First-principles data

Within r²SCAN, CuLi2Pd3 (P-3m1) is found to have a ΔE_f of -0.29 eV per atom.
CaNiCuP2 (I-4m2) was studied in r²SCAN, where its ΔE_f equals -0.79 eV per atom.
FeNiP4 (P2_1/c) (no spin) was studied in r2SCAN+rVV10, where its ΔE_f equals -0.41 eV per atom.
F2H2K2Pt (I4/mmm) was studied in r²SCAN, where its ΔE_f equals -1.44 eV per atom.
B2O6PbSn (R-3) was studied in r²SCAN, where its ΔE_f equals -2.15 eV per atom.
CRu3Zr (Pm-3m) was studied in r²SCAN, where its ΔE_f equals -0.37 eV per atom.
NbPt3 (I4/mmm) was studied in PBE, where its ΔE_f equals -0.66 eV per atom.
Within r²SCAN, KSr2Ca2Ta3S12 (I-42d) is found to have a ΔE_f of -1.65 eV per atom.
Within r2SCAN+rVV10, BiLaNb2O8 (C2) is found to have a ΔE_f of -2.85 eV per atom.
HgNbO3 (C2/m) was studied in r2SCAN+D4, where its ΔE_f equals -2.15 eV per atom.
Within r²SCAN, N3O3Sr2W2 (R-3m) is found to have a ΔE_f of -1.94 eV per atom.
AlNaSi3 (I4mm) was studied in PBEsol, where its ΔE_f equals 0.10 eV per atom.
Within r²SCAN, lithium pertechnetate (Fd-3m) is found to have a ΔE_f of -1.74 eV per atom.
Within r2SCAN+rVV10, CaNaP (Pnma) is found to have a ΔE_f of -0.96 eV per atom.
Ca5MgO18Ti6 (P3) was studied in r²SCAN, where its ΔE_f equals -3.38 eV per atom.
Within r²SCAN, CsLuO6Sn2 (P6_3/mcm) is found to have a ΔE_f of -2.27 eV per atom.